Simulation summary

reaction HC3N(g) + e⁻ → NCCC(g) + H⁻(g), parent molecule: cyanoacetylene
functional: r²SCAN-D4//ωB97X-D3(BJ)
remark: not checked against measurements
thermochemical onset at 0 K: 4.97 eV

the gas-phase dissociative electron attachment e⁻ + RhCp(CO)(PH3) → Rh(CO)(PH3) + Cp⁻
functional: ωB97M-V//ωB97X-D3(BJ)
remark: not checked against measurements
thermochemical onset at 0 K: 1.63 eV